crystal & space group & case & functional & remark & formation energy [eV/atom] & experimental value \\
\hline
WCrP2 & P3m1 & - & PET-OMat-S (machine-learned potential) & - & -0.44 & - \\
Ti$_{6}$CN$_{5}$ & No. 65 & - & DFT-PBE & - & -1.60 & - \\
NiMn$_{2}$Pt$_{2}$CoFe$_{2}$ & No. 12 & - & DFT-PBE & - & -0.02 & - \\
TiHfN & No. 31 & - & DFT-PBEsol & - & -1.41 & - \\
Ga$_{2}$InAs$_{3}$ & No. 44 & - & DFT (LDA) & - & -0.27 & - \\
In2Ga2AlAs5 & Cm & - & SevenNet-l3i5 (machine-learned potential) & - & -0.33 & - \\
Mo$_{2}$W$_{3}$Si$_{10}$ & No. 12 & - & PW91 & doubtful: it includes the strain energy of another functional's geometry & -0.34 & - \\
BiLiI$_{4}$ & No. 74 & - & SevenNet-0 (machine-learned potential) & - & -0.88 & - \\
AuScSi & No. 189 & - & PET-OMAD-S (machine-learned potential) & - & -0.84 & - \\
W2SeTe3 & Pm & - & vdW-DF-cx & doubtful: it includes the strain energy of another functional's geometry & -0.16 & - \\
2H-WSSe & - & 2D sheet, 1 monolayer & PET-OMat-S+D3(BJ) (machine-learned potential) & - & -0.65 & - \\
Ga$_{2}$SeS & No. 160 & 2D sheet, 1 monolayer & r²SCAN+D3(BJ) & doubtful: it includes the strain energy of another functional's geometry & -0.70 & - \\
Hg$_{4}$S$_{2}$TeSe & No. 6 & - & DFT-PBEsol & - & -0.15 & - \\
W$_{3}$V$_{2}$TiN$_{6}$ & No. 44 & - & MACE-MPA-0 (machine-learned potential) & - & -0.72 & - \\
MgGeO3 & Cm & - & PBE+D3(BJ) & doubtful: it includes the strain energy of another functional's geometry & -1.99 & MgGeO3 (phase not stated): formation enthalpy -1208.3 kJ/mol (298 K) \\
GeO$_{2}$ & No. 194 & - & r²SCAN+D3(BJ) & - & -1.62 & GeO2 (phase not stated): formation enthalpy -138.7 kcal/mol (crystalline) \\
AlIn$_{4}$As$_{2}$P$_{2}$Sb & No. 5 & - & SCAN & doubtful: it includes the strain energy of another functional's geometry & -0.35 & - \\
SnZnBr$_{6}$ & No. 146 & 2D sheet, 1 monolayer & PBE+D3(BJ) & - & -0.89 & - \\
GeSSe & No. 7 & - & PET-OMAD-S+D3(BJ) (machine-learned potential) & - & -0.31 & - \\
Co$_{4}$FeMn$_{3}$B$_{4}$ & No. 38 & - & DFT-PBE & doubtful: it includes the strain energy of another functional's geometry & -0.30 & - \\
Mo$_{3}$TiN$_{2}$ & No. 44 & - & DFT-r2SCAN & - & -0.69 & - \\
ZnMgO$_{2}$ & No. 31 & - & RPBE & doubtful: it includes the strain energy of another functional's geometry & -1.85 & - \\
PdCu$_{2}$Rh$_{3}$ & No. 189 & - & DFT (LDA) & doubtful: it includes the strain energy of another functional's geometry & 0.19 & - \\
Al$_{4}$RuMo & No. 65 & - & vdW-DF-cx & doubtful: it includes the strain energy of another functional's geometry & -0.30 & - \\